First-principles data

1. NbAs (space group No. 187): r2SCAN plasma frequency along the a axis 1.7 eV, ωp (E ∥ c) 2.4 eV
2. Pd₂Ca₅ (space group No. 15): r2SCAN unscreened plasma energy ħω_pl 2.8 eV, r.m.s. band velocity at the Fermi level 0.38 ×10⁶ m/s, spin-summed Fermi-level DOS 0.63 per eV per atom, electron-phonon interaction constant λel-ph 0.20, electron–phonon transport coupling constant λtr 0.19, phonon energy ħω where cumulative λtr(ω) reaches λtr/2 9.3 meV
3. Al₃Ti (space group No. 139): r2SCAN unscreened plasma energy ħω_pl 3.4 eV, r.m.s. band velocity at the Fermi level 0.48 ×10⁶ m/s, spin-summed Fermi-level DOS 0.30 per eV per atom, electron-phonon interaction constant λel-ph 0.14, electron–phonon transport coupling constant λtr 0.15, phonon energy ħω where cumulative λtr(ω) reaches λtr/2 32 meV
4. Pt₂YB (space group No. 180): r2SCAN plasma frequency along the a axis 1.3 eV, ωp (E ∥ c) 2.2 eV
5. SnRhPt₂ (space group No. 123): r2SCAN unscreened plasma energy ħω_pl 3.4 eV, r.m.s. band velocity at the Fermi level 0.32 ×10⁶ m/s, spin-summed Fermi-level DOS 0.68 per eV per atom, electron-phonon interaction constant λel-ph 0.40, electron–phonon transport coupling constant λtr 0.45, phonon energy ħω where cumulative λtr(ω) reaches λtr/2 12 meV
6. Cu₂HfP₂ (space group No. 164): r2SCAN unscreened plasma energy ħω_pl 2.6 eV, r.m.s. band velocity at the Fermi level 0.63 ×10⁶ m/s, spin-summed Fermi-level DOS 0.10 per eV per atom, electron-phonon interaction constant λel-ph 0.13, electron–phonon transport coupling constant λtr 0.15, phonon energy ħω where cumulative λtr(ω) reaches λtr/2 15 meV
7. AlHf₃N (space group No. 63): r2SCAN plasma frequency along the a axis 5.7 eV, ωp (E ∥ b) 1.9 eV, ωp (E ∥ c) 3.4 eV
8. CuTa₄Ge (space group No. 97): PBEsol with spin–orbit coupling plasma frequency along the a axis 2.8 eV, ωp (E ∥ c) 4.4 eV
9. Sc₃As₂Te (space group No. 194): r2SCAN unscreened plasma energy ħω_pl 2.9 eV, r.m.s. band velocity at the Fermi level 0.49 ×10⁶ m/s, spin-summed Fermi-level DOS 0.29 per eV per atom, electron-phonon interaction constant λel-ph 0.13, electron–phonon transport coupling constant λtr 0.16, phonon energy ħω where cumulative λtr(ω) reaches λtr/2 26 meV
10. Zr₃ScN₄ (space group No. 221): r2SCAN unscreened plasma energy ħω_pl 7.7 eV, r.m.s. band velocity at the Fermi level 0.98 ×10⁶ m/s, spin-summed Fermi-level DOS 0.28 per eV per atom, electron-phonon interaction constant λel-ph 0.60, electron–phonon transport coupling constant λtr 0.80, phonon energy ħω where cumulative λtr(ω) reaches λtr/2 28 meV
11. SnLu₃C (space group No. 221): r2SCAN unscreened plasma energy ħω_pl 3.4 eV, r.m.s. band velocity at the Fermi level 0.48 ×10⁶ m/s, spin-summed Fermi-level DOS 0.42 per eV per atom, electron-phonon interaction constant λel-ph 0.28, electron–phonon transport coupling constant λtr 0.32, phonon energy ħω where cumulative λtr(ω) reaches λtr/2 12 meV
12. BaIrP (space group P213): r2SCAN unscreened plasma energy ħω_pl 2.4 eV, r.m.s. band velocity at the Fermi level 0.42 ×10⁶ m/s, electron–phonon coupling-weighted log-average phonon energy ħω_log 18 meV, λ-weighted rms phonon frequency √⟨ω²⟩ 26 meV, EPC constant λ × second moment of the phonon energy ⟨ω²⟩ 190 meV², phonon energy at 50% of the integrated e-ph coupling strength λ 17 meV
13. Ga₁₂NiDy₄ (space group No. 229): r2SCAN unscreened plasma energy ħω_pl 3.4 eV, r.m.s. band velocity at the Fermi level 0.66 ×10⁶ m/s, electron–phonon coupling-weighted log-average phonon energy ħω_log 14 meV, λ-weighted rms phonon frequency √⟨ω²⟩ 16 meV, EPC constant λ × second moment of the phonon energy ⟨ω²⟩ 65 meV², phonon energy at 50% of the integrated e-ph coupling strength λ 14 meV
14. BaCuIn2Ge (space group I4mm): r2SCAN unscreened plasma energy ħω_pl 4.2 eV, r.m.s. band velocity at the Fermi level 0.75 ×10⁶ m/s, spin-summed Fermi-level DOS 0.30 per eV per atom, electron-phonon interaction constant λel-ph 0.34, electron–phonon transport coupling constant λtr 0.32, phonon energy ħω where cumulative λtr(ω) reaches λtr/2 12 meV
15. Sn₄Pt₂Pd (space group No. 166): r2SCAN unscreened plasma energy ħω_pl 6.2 eV, r.m.s. band velocity at the Fermi level 1.01 ×10⁶ m/s, spin-summed Fermi-level DOS 0.31 per eV per atom, electron-phonon interaction constant λel-ph 0.40, electron–phonon transport coupling constant λtr 0.39, phonon energy ħω where cumulative λtr(ω) reaches λtr/2 8.6 meV
16. stumpflite (PtSb): r2SCAN unscreened plasma energy ħω_pl 6.5 eV, r.m.s. band velocity at the Fermi level 0.86 ×10⁶ m/s, electron–phonon coupling-weighted log-average phonon energy ħω_log 8.0 meV, λ-weighted rms phonon frequency √⟨ω²⟩ 10 meV, EPC constant λ × second moment of the phonon energy ⟨ω²⟩ 68 meV², phonon energy at 50% of the integrated e-ph coupling strength λ 7.1 meV